DFT results

interstitial N at the metastable form of the coincidence interface of NiAl(110) with N-terminated wurtzite AlN(000-1), most stable site, one solute atom per 0.93 nm², matched at 8:11 surface cells, rotated by 12.4°, AlN strained by 3.7% and -2.7% by r²SCAN (remark: an idealized interface, with no sites tried inside the AlN; the clean interface may be only metastable) -> closest N-Al separation at the solute atom 1.94 Å, closest N-Ni separation at the solute atom 2.07 Å, QTAIM charge of the N solute -2.30 e, Voronoi atomic volume of segregated N 9.0 Å3